Simulation summary

DFT (PBE) predicts that Sn3N4 in I-43d (remark: doubtful: the gap is so narrow that the bands may be inverted) has a hole mass (harmonic mean over directions) of 1.914 m_e. DFT (PBE) predicts that MgSr2B2O6 in C2/m (biaxial ε∥ = +1.5%, (010) plane) (remark: doubtful) has a hole mass (harmonic mean over directions) of 2.342 m_e. PET-OMat-S (machine-learned potential) predicts that Hf3Ta2Si in P6_3/mmc (remark: without LO-TO splitting) has a top optical phonon of 450 cm-1. DFT (PBEsol) gives GaNi2Cu in Fm-3m a volume of 11.3 Å³/atom.